First-principles data

## polar tetragonal (P4mm) BaTiO3(001) slab between the (001) faces of two short-circuited platinum electrodes, TiO2-terminated film, 17 cation planes, fcc Pt electrodes clamped to the film lattice, abrupt monodomain model, top interface with a full layer of Nb on the outermost cation sites, polarization pointing into the top interface
HSE06 band edges on the r²SCAN+rVV10 line-up results
remark: this method missed its lab check
electron injection barrier at the electrode from which the polarization points away: 0.81 eV
Schottky barrier for electrons ΦBn (P toward the contact): 1.10 eV
hole barrier height for polarization directed away from the interface: 2.53 eV
hole injection barrier at the electrode to which the polarization points: 2.24 eV

## polar tetragonal (P4mm) PbTiO3(001) slab between the (001) faces of two short-circuited iridium electrodes, thickness 16 cation planes, TiO2 at the lower interface and PbO at the upper, fcc Ir at the film's in-plane lattice constant, abrupt interfaces, one domain, P↑ pointing at the top interface
RPBE on r²SCAN+rVV10 geometries results
remark: the same calculation in HSE06 missed its lab check
electron injection barrier at the electrode from which the polarization points away: 0.58 eV
Schottky barrier for electrons ΦBn (P toward the contact): 0.82 eV
hole barrier height for polarization directed away from the interface: 1.22 eV
hole injection barrier at the electrode to which the polarization points: 0.98 eV

## a shorted capacitor of polar (Pca21) ZrO2 (001) between W(110) electrodes, 8 cation planes thick, bcc W strained to fit the film, abrupt single-domain model, polarization counted from cubic fluorite, with 1/2 O added and 1/2 H added for each outermost cation at its top interface, polarized away from the top interface
PBEsol on r²SCAN+rVV10 geometries results
remark: the same calculation in HSE06 missed its lab check
electron injection barrier at the electrode from which the polarization points away: 1.17 eV
Schottky barrier for electrons ΦBn (P toward the contact): 1.61 eV
hole barrier height for polarization directed away from the interface: 2.67 eV
hole injection barrier at the electrode to which the polarization points: 2.22 eV

## short-circuited TiN(111)/Hf0.5Zr0.5O2(001)/TiN(111) capacitor with a polar Pca2_1 film and Ti-terminated electrodes, 8 cation planes thick, ordered alloy, rock-salt TiN strained to fit the film, abrupt single-domain model, polarization counted from cubic fluorite, with V in place of all the outermost cations and 1/2 O added for each outermost cation at its top interface, polarized toward the top interface
RPBE on r²SCAN+rVV10 geometries results
remark: the same calculation in HSE06 missed its lab check; sensitive to spin
electron injection barrier at the electrode from which the polarization points away: 0.92 eV
Schottky barrier for electrons ΦBn (P toward the contact): 1.73 eV
hole barrier height for polarization directed away from the interface: 3.25 eV
hole injection barrier at the electrode to which the polarization points: 2.44 eV

## shorted capacitor of tetragonal (P42/nmc) ZrO2 (100) between O-ended RuO2(100) electrodes, 8 cation planes thick, clamped to the polar phase's lattice, pseudocubic indices, fourfold axis in the plane along the polar phase's long axis, rutile RuO2 strained to fit the film, single domain
TASK on r²SCAN+rVV10 geometries results
remark: the same calculation in HSE06 missed its lab check; an electrode reconstructed; an interface reacted; sensitive to spin
average electron Schottky barrier of the top and bottom interfaces: 3.14 eV
hole Schottky barrier φp (top and bottom interface average): 2.16 eV

## short-circuited SrNbO3(001)/wurtzite GaN(0001)/SrNbO3(001) capacitor with NbO2-terminated electrodes, 8 cation planes (monodomain), cubic-perovskite SrNbO3 electrodes strained to the film
spin-polarized r²SCAN+rVV10 on geometries relaxed without spin results
remark: the same calculation in HSE06 missed its lab check; an interface reacted; sensitive to the k-mesh; in GaN, electron barriers came out too high and hole barriers too low
electron injection barrier at the electrode from which the polarization points away: 0.68 eV
Schottky barrier for electrons ΦBn (P toward the contact): 0.89 eV
hole barrier height for polarization directed away from the interface: 1.64 eV
hole injection barrier at the electrode to which the polarization points: 1.43 eV

## ferroelectric o-phase (Pca21) Hf0.5Zr0.5O2 (001) layer between two grounded Ni (111) contacts, 8-cation-layer film, cation-ordered, fcc Ni electrodes strained to the film's lattice, monodomain, sharp interfaces, polarization referenced to the cubic fluorite phase
r²SCAN+rVV10 results
remark: the same calculation in HSE06 missed its lab check
electron injection barrier at the electrode from which the polarization points away: 1.77 eV
Schottky barrier for electrons ΦBn (P toward the contact): 2.47 eV
hole barrier height for polarization directed away from the interface: 2.85 eV
hole injection barrier at the electrode to which the polarization points: 2.15 eV

## a shorted capacitor of polar (Pca21) Hf0.5Zr0.5O2 (111) between Ru(0001) electrodes, 6 cation planes thick, ordered alloy, hcp Ru strained to fit the film, abrupt single-domain model, polarization counted from cubic fluorite, with Pt in place of the metal of the electrode's first plane at its top interface, polarized toward the top interface
HSE06 band edges on the r²SCAN+rVV10 line-up results
remark: this method missed its lab check
electron injection barrier at the electrode from which the polarization points away: 2.25 eV
Schottky barrier for electrons ΦBn (P toward the contact): 2.53 eV
hole barrier height for polarization directed away from the interface: 3.50 eV
hole injection barrier at the electrode to which the polarization points: 3.22 eV

## ferroelectric o-phase (Pca21) Hf0.5Zr0.5O2 (001) layer between two grounded Mo (110) contacts, 8 cation planes thick, ordered alloy, bcc Mo strained to fit the film, abrupt single-domain model, polarization counted from cubic fluorite, with W in place of all the outermost cations and 1 O added for each outermost cation at its top interface, polarized toward the top interface
PBEsol on r²SCAN+rVV10 geometries results
remark: the same calculation in HSE06 missed its lab check
Schottky barrier for electrons ΦBn (P toward the contact): 1.31 eV

## slab of Pca2_1 Hf0.5Zr0.5O2(111) in contact on both sides with the (111) surface of short-circuited rhodium electrodes, 6 cation planes thick, ordered alloy, fcc Rh strained to fit the film, abrupt single-domain model, polarization counted from cubic fluorite, with 1 O removed for each outermost cation at its top interface, polarized toward the top interface
LDA on r²SCAN+rVV10 geometries results
remark: the same calculation in HSE06 missed its lab check
electron injection barrier at the electrode from which the polarization points away: 1.60 eV
Schottky barrier for electrons ΦBn (P toward the contact): 1.12 eV
hole barrier height for polarization directed away from the interface: 2.35 eV
hole injection barrier at the electrode to which the polarization points: 2.83 eV

## a shorted capacitor of tetragonal (P42/nmc) Hf0.5Zr0.5O2 (100) between O-ended RuO2(100) electrodes, 8 cation planes thick, ordered alloy, clamped to the polar phase's lattice, pseudocubic indices, fourfold axis in the plane along the polar phase's long axis, rutile RuO2 strained to fit the film, abrupt single-domain model
HSE06 band edges on the r²SCAN+rVV10 line-up results
remark: this method missed its lab check; an electrode reconstructed
average electron Schottky barrier of the top and bottom interfaces: 3.37 eV
hole Schottky barrier φp (top and bottom interface average): 2.56 eV

## shorted capacitor of tetragonal (P42/nmc) Hf0.5Zr0.5O2 (100) between O-ended IrO2(100) electrodes, 8 cation planes thick, ordered alloy, clamped to the polar phase's lattice, pseudocubic indices, fourfold axis in the plane along the polar phase's long axis, rutile IrO2 strained to fit the film, abrupt single-domain model
HSE06 band edges on the r²SCAN+rVV10 line-up results
remark: this method missed its lab check; an electrode reconstructed
average electron Schottky barrier of the top and bottom interfaces: 3.10 eV
hole Schottky barrier φp (top and bottom interface average): 2.75 eV